At the DFT-r2SCAN level, RbNaCd2P2 (P4mm, tetragonal) shows an E_f of -0.41 eV per atom.
At the AM05 level, Au2HgGeTe4 (I-42m, tetragonal) (in the Au2HgSiTe4 lattice) shows a DOS within ~0.2 eV of EF of 0.139 states/eV per atom.
According to PET-OMat-S (machine-learned potential), Ti3Pt2Ga (P4/mmm, tetragonal) has a B0 of 157 GPa.
At the DFT-r2SCAN level, InGaAlSb3 (C2221) shows an electron effective mass of 0.05 m₀.
At the DFT-PBEsol level, In2BC2 (I4/mmm, tetragonal) shows a theoretical band-gap energy of 0.00 eV.
According to r²SCAN+SOC, ScMgLa2 (Pmm2) has an E_f of 0.05 eV per atom.
According to HISS, Sr3Ca2ZnN3Cl3 (Cm) (remark: doubtful: it includes the strain energy of another functional's geometry) has an E_mix (ref. SrCaNCl and SrZnNCl, both R3m) of -54.53 meV per atom.
According to GAM, chalcopyrite ZnSnP2 has a volume of 23.3 Å³ per atom.
At the r²SCAN+D3(BJ) level, Sn3Se4Te2 (P-3m1) shows a ρ_calc of 6.053 g cm⁻³, an average nearest-neighbor distance ⟨dNN⟩ of 2.777 Å, an a-axis length of 3.918 Å, a unit cell dimension c of 19.13 Å and a mean Sn-site bond distance (CN = 6) of 2.795 Å.
At the DFT-HSE06 level, YSH (P-6m2) (+0.8% biaxial strain in the (11-20) plane) shows a theoretical minimum vertical band gap of 3.056 eV.
According to PET-OMat-S (machine-learned potential), Sr4Mg2SbAs3 (Cm, monoclinic) has an E_f of -1.02 eV per atom.
At the rVV10 level, TiMo3Se2Te6 (P3m1, trigonal) shows an E_f of -0.36 eV per atom.